Computed values

LAK on r²SCAN geometries predicts that a Ga atom (neighbours O at 1.83, 1.83 and 1.84 Å; H at 1.63 Å; nearest metal Ga at 2.79 Å; 1.63 Å from the defect) at an O vacancy holding one H (charge +1; as H on metal; the missing O was bonded to 2 Ga and 2 Zn; nearest metals Ga at 1.8 Å, Zn at 2.0 Å, Ga at 2.5 Å, Zn at 2.7 Å and Zn at 2.9 Å) in amorphous Ga-Zn oxide (Ga:Zn = 1:1) (remark: such values missed their lab check; a learned potential made the glass) has a quadrupole coupling C_Q of ⁷¹Ga of -16.4 MHz and a field-gradient asymmetry η of 0.44.